DFT results

1. SiOCH model surface of methylated a-SiO2 (2.8 Si-CH3/nm², 1.4 OH/nm²), reaction EtOH → OEt* + H* (by O-H scission, opening one of the surface's Si-O bonds; EtOH = ethanol), 1.45 nm² surface unit cell: rev-vdW-DF2//r2SCAN+rVV10 (remark: not checked against measurements; one patch of a glass that a learned potential made; the slab may have a lower form) reaction energy to the adsorbed products, relative to the separated reactants -0.62 eV
2. Al3V in I4/mmm, tetragonal, randomly placed V vacancies, DO22 structure, 6.2 defects/100 lattice sites = 25% of V positions: PBEsol density 3.42 g/cc, relative volume difference from the pristine crystal with the same number of sites (uncertain by 0.5 percentage points or more) 0.2 %
3. low-density a-InGaZnO4 (4.75 g/cm³) with interstitial F, site occupied as fluoride at defect charge -1, F shared by two In cations 2.17 and 2.25 Å away, electron chemical potential at the CBM, ½F2 reference state: r²SCAN (remark: a learned potential made the glass; not checked against measurements; one site in one model) E^f (q = -1) -3.34 eV
4. *CH3CN + *O → *CH2CN + *OH on Ni(111): optB88-vdW//rev-vdW-DF2 (remark: not checked against measurements) surface reaction energy ΔE, each adsorbate in its own cell 0.60 eV
5. Ga-substituted Cu(100) with 25% Ga in the first atomic layer: r2SCAN+rVV10 (remark: the added element's arrangement is assumed) εd (surface-layer Cu, EF = 0) -2.70 eV
6. (0001)-oriented β-Si3N4 with a mixed surface termination of F (6.0 per nm²) and NH (6.0 per nm²), reaction Si* + F* + Sn(acac)2(g) → Si(acac)* + SnF(acac)(g) at a top Si atom (originally bonded to 3 N and 1 F), surface unit cell of 1.50 nm²: HSE06-D3(BJ)//r2SCAN+rVV10 (remark: not checked against measurements) energy of reaction for ligand uptake 0.26 eV
7. a free-standing (110) film of 8 cation layers cut from polar orthorhombic (Pca21) HfO2, polar axis c, bare: one-shot HSE06 on r2SCAN+rVV10 orbitals and geometries (remark: not checked against measurements; the k-mesh can miss a band edge) ionisation energy (mean of both faces) 6.61 eV, electron affinity referenced to the mean vacuum level of the two surfaces 1.38 eV, calculated E_gap (counting any surface states) 5.2 eV
8. Ca substituting for Ga at the 180° domain wall on (21-30) in wurtzite GaN, IDB* domain wall, kink-to-kink distance 2½ cells, step carried by the kinks already present, charge state q = -1, planar defect density of 1 per 87 Å² of wall: r2SCAN on r2SCAN+rVV10 geometries (remark: not checked against measurements; uncorrected for its images' field, which can attract the wall) energy of attraction between the defect and the domain wall (negative if they repel) 0.189 eV, defect energy offset between the two domains, magnitude 0.000 eV
9. vacant O site near the boundary between non-crystalline Al2O3 and non-crystalline In3GaZn2O8, 1.7 Å into the amorphous In3GaZn2O8 from interface 2, total charge +2, reaction: H in the O vacancy + H on a nearby anion → the vacancy + H2: HISS + transition-state theory with a kT/h prefactor (remark: one path at one site in one model; may include a change elsewhere in the stack; not checked against measurements) common logarithm of the forward rate coefficient in s⁻¹, with zero-point correction, at 125 °C -5.9, common logarithm of the forward rate coefficient in s⁻¹, with zero-point correction, at 400 °C 2.0
10. bare W(110), reaction Ru(PhEt)(Et-chd) → C16H21Ru* + H* (by C-H scission; Ru(PhEt)(Et-chd) = (1-ethyl-1,4-cyclohexadiene)(ethylbenzene)ruthenium), 1.13 nm² cell: rev-vdW-DF2//r2SCAN+rVV10 (remark: r2SCAN+rVV10 missed its lab check on barriers; crowded by its periodic images) saddle-point energy relative to the isolated reactants -4.51 eV
11. gas-phase dissociative electron attachment e⁻ + HfCp(OH)3 → Hf(OH)3⁻ + Cp: PBE0-D3(BJ)//ωB97X-D3(BJ) (remark: not checked against measurements) minimum energy thermochemically required for the reaction at 0 K 3.60 eV
12. CO2 adsorbed on Ge(100)-(2×1), with one Cl on each dimer atom, coverage 0.78 per nm², intact: rev-vdW-DF2//r2SCAN+rVV10 (remark: not checked against measurements) binding energy to the surface (negative if bound) -0.19 eV
13. O-vacancy defect in a-In-Ga-Zn-O of metal composition In:Ga:Zn = 2:1:3 (atomic), S4 (162-atom structural model): HSE06 (relaxed in HSE06) + transition-state theory with r2SCAN prefactors (remark: a learned potential made the glass; not checked against measurements; corrected for the glass's own relaxation) log10 of the defect diffusivity in cm²/s, charge +2, 100 °C -22.3, log10 of the defect diffusivity in cm²/s, charge +2, 200 °C -17.7, log10 of the defect diffusivity in cm²/s, charge +2, 300 °C -14.8, log10 of the defect diffusivity in cm²/s, charge +2, 400 °C -12.7
14. bare Rh(111), Si atom (bonded to 4 O) of intact adsorbed Si(OEt)4, coverage 1.01 per nm²: RPBE ΔSCF on r2SCAN+rVV10 geometries (remark: its lab check passed, but had no case like this; the hole is probably overscreened in this small cell) EB(Si 2p3/2) (EF = 0, calibrated to one experimental line) 103.06 eV
15. 2H-WS2 in P63/mmc, C on W's site: r2SCAN+rVV10 with HSE06 band edges (remark: a charge may not be stable) (2-/1-) charge transition level above the VBM 1.34 eV, (2-/1-) charge transition level below the CBM 0.24 eV
16. gas-phase ion-pair formation e⁻ + MoCl2(OEt) → MoCl(OEt)⁺ + Cl⁻ + e⁻: PBE0-D3(BJ)//ωB97X-D3(BJ) (remark: not checked against measurements) minimum energy thermochemically required for the reaction at 0 K 7.99 eV